Task: estimate the r²SCAN+SOC result for a neutral strontium monovacancy (12-fold site) in BaSr2Zn [#99] (32-atom supercell).
Answer: density of states within about 0.4 eV of the Fermi level 1.046 states/eV per atom

Task: estimate the hybrid DFT (HSE06) result for TaW2 [#194].
Answer: density of states within about 0.4 eV of the Fermi level 0.547 states/eV per atom

Q: What does DFT (PBEsol) give for B substituting for O in cubic perovskite SrFeO3 [Pm-3m] (1 in 24)?
A: The density of states within about 0.4 eV of the Fermi level is 0.364 states/eV per atom, the spin polarisation near the Fermi level is -44.37 %, the net spin moment of the cell is 26.87 μB and the largest spin moment on one atom is 3.043 μB.

Task: estimate the hybrid DFT (HSE06) result for a neutral aluminum monovacancy (12-fold site) in In6Al7 [#166] (26-atom supercell).
Answer: density of states within about 0.4 eV of the Fermi level 0.362 states/eV per atom

Q: What does DFT (PBEsol) give for a neutral titanium monovacancy in Ti2ZnSb3 [#115] (24-atom supercell)?
A: The density of states within about 0.4 eV of the Fermi level is 0.681 states/eV per atom.

Q: What does rev-vdW-DF2 give for TiPt3Se8 [#10]?
A: The density of states within about 0.4 eV of the Fermi level is 0.349 states/eV per atom.

Task: estimate the DFT (PBEsol) result for Hf2TiSi2 [P4/mbm].
Answer: density of states within about 0.4 eV of the Fermi level 0.784 states/eV per atom, shear modulus (Hill average) 105.6 GPa, Young's modulus (Hill average) 257.7 GPa, elastic constant C11 294.8 GPa, elastic constant C12 74.19 GPa and elastic constant C13 106.0 GPa

Q: What does DFT (PBEsol) give for iron at the vanadium position (site 2 of 2) in V4AuC2S [#187] (1-in-16 replacement)?
A: The density of states within about 0.4 eV of the Fermi level is 0.709 states/eV per atom.